According to Hartree-Fock, Bi2PbTe4 (space group C2/m, No. 12) has a calculated band gap of 5.5 eV. Experimentally, Bi2PbTe4 (phase not stated) has a band gap of 0.2 eV (approximate).
At the HISS level, BiAuSrSe3 (space group P21/m, No. 11) shows a calculated band gap of 0.0 eV.
According to DFT-PBEsol, a (0001) slab of Ni3Co4 (space group P63/m, No. 176) (5.9 Å thick film) has a calculated band gap of 0.0 eV.
According to DFT-HSE06, a (110) slab of PtCoZr4 (space group P4/mcc, No. 124) (9.1 Å thick film) has a calculated band gap of 0.0 eV.
At the r2SCAN+SOC level, a (001) slab of AgHfSc (space group Pnma, No. 62) (6.0 Å thick film) shows a calculated band gap of 0.0 eV.
According to DFT-HSE06, the (010) surface of Sn2GeSi (space group P21/m) (6.4 Å film, hydrogen-capped) has a calculated band gap of 1.9 eV.
At the DFT-PBEsol level, Pd7ScAs2 (space group I4/mmm, No. 139) shows a calculated band gap of 0.0 eV.
According to DFT (LDA), the (010) surface of InAl4PAs4 (space group Cm) (8.1 Å film) has a calculated band gap of 1.2 eV.